First-principles data

orthorhombic PtRhFeTa in Pmmm by r2SCAN => volume 14.4 Å3/atom
triclinic CuBiNa2F8 in P-1 by r2SCAN => volume 14.1 Å3/atom